Calculated properties

When Ti2NiC (Cmcm, No. 63) is calculated with r2SCAN meta-GGA, the optical dielectric constant (real part, 633 nm) is 7.1 and the imaginary relative permittivity (2nk) at 633 nm is 24.